Simulation summary

## HfTiSi2 [Pmn21]
optB88-vdW results
D(E) averaged from about 0.2 eV below to about 0.2 eV above EF: 0.272 states/eV per atom

## CoZnBr4, 2D form
r²SCAN results
remark: doubtful: the cell and its end members may not have kept one structure
mixing enthalpy ΔH_mix with respect to CoBr2 and ZnBr2 in the same 2D structure: 0.334 meV atom⁻¹

## chromium thiophosphate [C2/m], 2D form, 2 layers
LDA results
magnetic moment per atom: 0.50 μB per atom

## FeCo2Pt [Pmmm], (110) surface, 4.2 Å film
r²SCAN results
theoretical bandgap: 0.00 eV

## InAlGaScO6 [R3]
RPBE results
remark: doubtful: it includes the strain energy of another functional's geometry
formation energy per atom: -2.20 eV per atom

## germanium selenide, 2D form
r²SCAN results
theoretical bandgap: 1.30 eV

## 4H-silicon carbide
HSE06@PBE results
theoretical direct band gap: 4.422 eV
experiment: SiC (cubic, F-43m): smallest direct gap = 6.0 eV (300 K)

## AgInTe2 [I-42d], (110) surface, 9.3 Å film
GGA-PBEsol results
theoretical direct band gap: 0.950 eV
experiment: bulk AgInTe2 (I-42d): smallest direct gap = 1.12 eV (300 K, absorption)

## Co8NbTi3 [P-4m2], neutral Ti vacancy (V_Ti) (next to 12 Co and 4 Ti), 24-atom cell, from the pure elements
LDA results
remark: doubtful: it includes the strain energy of another functional's geometry
E_f: 3.32 eV

## Au2Na [I41/amd], neutral Au on the Na site (Au_Na), under -0.5% of biaxial strain in the (001) plane, 24-atom cell
PBE+D4 results
D(E) averaged from about 0.4 eV below to about 0.4 eV above EF: 0.264 states/eV per atom

## CdCaS2O8(010) slab [Amm2], 10.4 Å film
revPBE+D3 results
EA: 3.40 eV

## Sn2TiSiO8 [P3m1]
optB88-vdW results
orientationally averaged effective hole mass (harmonic average): 2.777 mₑ

## wurtzite zinc selenide(10-10) slab, 10.5 Å film
LDA results
remark: doubtful: it includes the strain energy of another functional's geometry
specific surface energy: 0.46 J/m^2
experiment: ZnSe (F-43m): surface energy = 0.6 J/m² ((110) face, fracture energy, fracture experiments)

## Nb5TaO15 [P1]
MACE-MPA-0 (machine-learned potential) results
mean atomic volume: 13.5 Å3/atom

## BiSb3SeTe5 [R3m], Se-site S (S_Se), 1 in 4
PBE+D3(BJ) results
length of lattice vector a: 4.256 Å
c: 59.21 Å
⟨dNN⟩ (dopant site, 3-fold coordination): 2.778 Å
relative change in volume per atom: -0.416 %

## AlMo3C2 MAX phase
LDA results
D(E) averaged from about 0.4 eV below to about 0.4 eV above EF: 0.735 states/eV per atom

## hcp aluminum
GGA-PBEsol results
D(E) averaged from about 0.2 eV below to about 0.2 eV above EF: 0.413 states/eV per atom
⟨vF⟩: 15.13 10⁵ m/s

## FeMnVTi(110) slab [P4mm], 4.1 Å film
AM05 results
remark: doubtful
workfunction: 4.01 eV

## CaHF [F-43m], (110) surface, 7.6 Å film
GGA-PBE results
remark: doubtful: it includes the strain energy of another functional's geometry
specific surface energy: 0.53 J/m^2

## marcasite-type RuP2 [Pnnm], (100) surface, 5.1 Å film
PBE+D2 results
workfunction: 4.91 eV

## MgIn2TiN4 [P-6m2], (11-20) surface, 8.8 Å film
GGA-PBEsol results
specific surface energy: 1.35 J/m^2

## ZrSnSe4 [P2/m], sheet, 1 layer
PBE+D3(BJ) results
D(E) averaged from about 0.2 eV below to about 0.2 eV above EF: 0.202 states/eV per atom

## In2PBr [Pmn21]
PBE+D3(BJ) results
lowest Γ-point phonon frequency excluding acoustic modes (imaginary reported as negative): 21.74 cm^-1

## chalcopyrite copper indium diselenide(110) slab, 8.2 Å film
r²SCAN results
average nearest-neighbor distance: 2.417 Å
slab thickness between the outermost nuclei: 6.687 Å
shortest interatomic distance d_min: 2.321 Å